First-principles data

1. titanium disilicide (Fddd, #70), vacancy-mediated migration of Co, Ti-substitutional, in a pair with V_Ti, axes chosen so that c > b > a, rich limits at Δμ$_i$ = 0 or zero vacancy formation energy, whichever is reached first, without other compounds: DFT-r2SCAN (remark: this method missed its lab check; a structure wasn't relaxed in its final electronic state; an upper bound; diffusion in real samples may be far faster) activation energy of diffusion with equilibrium vacancies, Ti-rich 7.91 eV, activation energy of diffusion with equilibrium vacancies, Si-rich 6.32 eV
2. nickel monoaluminide (Pm-3m, #221), vacancy-mediated migration of Si, substitutional on the Al site, paired with an Al vacancy, chemical potentials limited by the elemental phases or spontaneous vacancy formation, competing compounds neglected: RPBE on r²SCAN geometries (remark: the same calculation in r2SCAN missed its lab check; an upper bound; diffusion in real samples may be far faster) activation energy of diffusion with equilibrium vacancies, Ni-rich 2.39 eV, activation energy of diffusion with equilibrium vacancies, Al-rich 3.43 eV